[r²SCAN+rVV10] NiPtSiP2Se in Pca21: E_form = -0.56 eV/atom
[r²SCAN+rVV10] CsAuTlIn3 in Cmcm: E_form = -0.17 eV/atom